monoclinic ordered ZrI2Br0.25Cl0.75 (Cm) was studied in MACE-MPA-0 (machine-learned potential) (remark: doubtful: it includes the strain energy of another functional's geometry), where its energy of mixing from ZrI2Cl and ZrI2Br in the Amm2 structure equals -0.277 meV/atom.